Calculated properties

Calculations on an O atom (neighbours Zn at 1.93 Å (which has 4 O), Zn at 2.05 Å (4 O), In at 2.18 Å (6 O), In at 2.39 Å (6 O); 2.59 Å from the defect) at an O vacancy (charge 0; the missing O was bonded to 1 In, 1 Ga and 2 Zn; nearest metals Ga at 1.5 Å, Zn at 1.8 Å, In at 2.3 Å, Zn at 2.6 Å and Ga at 3.4 Å) in a-InGaZnO4 obtained at a quenching rate of 270 K ps⁻¹ (1 eV broadening, energy scale calibrated to ZnO's measured peak) with r²SCAN with half a core hole (remark: not checked against measurements; a learned potential made the glass; the structure isn't a minimum in HSE06; includes a lasting rearrangement of the glass) yield a peak cross-section of the O K-edge absorption (1st of 3 peaks) of 0.99 Mb, a peak cross-section of the O K-edge absorption (2nd of 3 peaks) of 0.84 Mb and a peak cross-section of the O K-edge absorption (3rd of 3 peaks) of 0.73 Mb.
Calculations on a Ga atom (bonded to O of the surface) of reacted GaMe (split into GaHO (with OH from the slab, with no bond to the surface) and CH3 (on Si)) on OH-terminated α-cristobalite SiO2(101) bearing 4.9 single Si–OH groups per square nanometer (coverage 0.61 per nm²) with r²SCAN on r²SCAN+rVV10 geometries (remark: other products may be lower) yield a Bader charge of Ga (ground state) of 0.72 e, a Bader charge of Ga (with the core hole, counting its charge) of 1.42 e and an adsorbate's gain of Bader electrons with the core hole (which overstates the charge transfer) of 0.31.